{"formula": "amorphous InGaZnO4 of low density (4.75 g/cm³)", "case": "In atom (bonded to 4 O and 1 H; to 5 O without the defect; 2.14 Å from the defect) at an O vacancy holding one H (charge +1; as H on metal; the missing O was bonded to 3 In; nearest metals In at 1.9 Å, In at 2.1 Å, In at 2.1 Å, Zn at 3.2 Å and Zn at 3.4 Å)", "xc": "r2SCAN meta-GGA", "remark": "not checked against measurements; a learned potential made the glass; without the cell's charged background, about 0.2 eV higher per unit of positive charge; with the core hole its sign may differ", "initial-state In 1s binding-energy shift (relative to its element's mean in the defect-free film) [eV]": 0.28, "initial-state In 1s binding-energy shift (relative to the same atom without the defect) [eV]": 0.84}